Computed values

Q: What does r2SCAN meta-GGA give for a Cd–P defect pair (Cd_In–P_In) in ZB indium phosphide (charge +1, atom: P with 4 P at 2.21 to 2.25 Å, part of the defect)?
A: The ground-state partial charge on phosphorus from Bader analysis is 0.07 e and the change in P Bader charge relative to the perfect crystal is 0.89 e.